First-principles data

Crystal & Space group & Functional & Remark & E$_{form}$ [eV/atom] \\
\hline
tetragonal Hf$_4$MoPd$_3$ & P4/mmm, #123 & vdW-DF-cx & doubtful: it includes the strain energy of another functional's geometry & -0.52 \\
tetragonal RuPt & P4/mmm, #123 & PET-OMat-S (machine-learned potential) & - & 0.08 \\
monoclinic Sn$_2$Ge$_4$TeS$_5$ & Pm, #6 & vdW-DF-cx & doubtful: it includes the strain energy of another functional's geometry & -0.38 \\
hexagonal LaAuAs & P6$_3$/mmc, #194 & N12 & doubtful: it includes the strain energy of another functional's geometry & -0.93 \\
monoclinic CoRh$_3$Ni$_4$Cu$_6$ & Pm, #6 & PET-OMat-S (machine-learned potential) & - & 0.05 \\
tetragonal Rb$_3$Cd$_2$Cl$_7$ & I4/mmm, #139 & SevenNet-l3i5 (machine-learned potential) & - & -1.58 \\
monoclinic La$_3$Mo$_2$WN$_6$ & C2/m, #12 & rev-vdW-DF2 & doubtful: it includes the strain energy of another functional's geometry & -1.22 \\
orthorhombic CoRuPt2Ni3 & Imm2 & HSE06 & doubtful: the cell isn't fully relaxed & -0.17 \\
orthorhombic Ca$_3$SiO & Imma, #74 & revTPSS & doubtful: it includes the strain energy of another functional's geometry & -1.54 \\
cubic GeC$_2$N$_4$ & Pn$\bar{3}$m, #224 & TPSS & - & 0.27 \\
orthorhombic Rh$_3$CuZn$_2$ & Cmmm, #65 & PBEsol & - & -0.18 \\
monoclinic Sr$_2$Ca$_2$SiGe$_3$N$_4$ & Pm, #6 & PBEsol & - & -0.73 \\
orthorhombic TiVO$_4$ & Imm2, #44 & r²SCAN & - & -2.94 \\
BaSbO3 & R-3 & HSE06 & - & -2.07 \\
Ba2HgAs2 & Cmc21 & r²SCAN & - & -1.09 \\
hexagonal BaNi$_2$Si & P6$_3$/mmc, #194 & OFR2 & doubtful: it includes the strain energy of another functional's geometry & -0.45 \\
orthorhombic Rb$_2$WClI$_2$Br$_3$ & Fmm2, #42 & PBEsol & - & -1.10 \\
monoclinic ordered SrTe$_{1.5}$Se$_{1.5}$ & Cm, #8 & r²SCAN+rVV10 & - & -1.10 \\
monoclinic Hf$_3$TaPt$_4$Si$_4$ & Pm, #6 & PET-OMAD-S (machine-learned potential) & - & -1.07 \\
monoclinic Hf$_4$Nb$_2$Al$_3$C$_3$ & C2/c, #15 & SCAN+rVV10 & doubtful: it includes the strain energy of another functional's geometry & -0.74 \\
orthorhombic SrCa$_2$Ir & Cmcm, #63 & r²SCAN & - & -0.27 \\
NaLi2LaP2 & P-3m1 & PET-OMat-S+D3(BJ) (machine-learned potential) & - & -1.01 \\
orthorhombic Al$_4$CS$_4$ & Cmc2$_1$, #36 & HSE06 & - & -0.88 \\
GdPt2Ge2 & P4/nmm & MS-B86bl & doubtful: it includes the strain energy of another functional's geometry & -0.97 \\